{"compound": "Zr₂AlSi₂", "space_group": "Immm, no. 71", "method": "r2SCAN", "volume per atom [Å³ per atom]": 17.2}
{"compound": "AgGa₂AsSe₂ (1 0 0)", "space_group": "I4̄m2, no. 119", "system": "4.0 Å film", "method": "r2SCAN", "mean nearest-neighbour (NN) spacing [Å]": 2.376, "distance between the top and bottom atomic planes of the slab [Å]": 3.158, "minimum nearest-neighbour distance [Å]": 2.279}
{"compound": "RhPt₃Cu₁₂", "space_group": "P4/mmm, no. 123", "method": "PET-MAD-S 1.6 (machine-learned potential)", "E_form [eV/atom]": -0.11}
{"compound": "ScAgGa", "space_group": "Immm", "system": "(100) surface, 6.7 Å film", "method": "r2SCAN", "mean nearest-neighbour (NN) spacing [Å]": 2.702, "distance between the top and bottom atomic planes of the slab [Å]": 4.774, "minimum nearest-neighbour distance [Å]": 2.539}